formula, symmetry, case, theory, calculated band gap [eV]
Mo3HfCN3, P4mm, on the lattice of Ti3HfCN3, HSE06, 0.00
Cd2HgS2Se, R3m, with the lattice vectors of HgMg2S2Se, HSE06, 1.10